DFT results

r2SCAN+rVV10 run on m-ZrO2 (001) slab in vacuum (P21/c, 6 cation layers), 2×1 cell, bare, 2 La_Zr + 1 V_O per 54 Å² cell, dopants in the second cation layer (remark: not checked against measurements; includes a lasting rearrangement of the host) finished: average effective coordination number of La = 6.4, average nearest-neighbor bond length of La = 2.425 Å, mean net atomic charge of La from Bader analysis = 2.18 e, min. La–La pair distance = 4.72 Å, distance from the O vacancy to the nearest La atom = 1.98 Å, mean change of the bond vectors well away from the dopants = 0.02 Å
r2SCAN+rVV10 run on substrate-free HfO2 film 6 cation layers thick, cut parallel to the (001) plane of the antipolar Pbca crystal, indices based on a 10.0 × 5.2 × 5.0 Å cell, adsorbate-free, 1 La on the Hf sublattice with 1 H interstitials per 52 Å² cell, dopants in the second cation plane from the surface (remark: not checked against measurements; includes a move of the H to the surface) finished: average effective coordination number of La = 6.2, average nearest-neighbor bond length of La = 2.430 Å, mean net atomic charge of La from Bader analysis = 2.15 e, d_min(La–H) = 3.39 Å, mean change of the bond vectors well away from the dopants = 0.01 Å